Simulation summary

| formula | symmetry | functional | result |
|---|---|---|---|
| monoclinic Pb2NiP2O8 | P21/c | r2SCAN+U | bulk modulus 70 GPa |
| monoclinic VLi2OF4 | Cc | r2SCAN+U | nearest neighbours (V–O) 1.64 Å; nearest neighbours (Li–F) 1.87 Å; nearest neighbours (V–F) 1.90 Å |
| Y3NS3 | P21/c | r²SCAN | mean Bader charge (Y) 2.03 e; mean Bader charge (N) -1.83 e; mean Bader charge (S) -1.42 e |
| cubic Sc-Co-Bi compound ScCoBi | F-43m | r²SCAN | states at the Fermi level per eV per atom of its element (Sc 3d) 0.66; states at the Fermi level per eV per atom of its element (Co 3d) 1.42; states at the Fermi level per eV per atom of its element (Bi 6s) 0.011; states at the Fermi level per eV per atom of its element (Bi 6p) 0.27 |